formula; symmetry; theory; density of states within about 0.4 eV of the Fermi energy [states/eV per atom]
Ni5AgCu4Al2; Cm; SOGGA; 0.526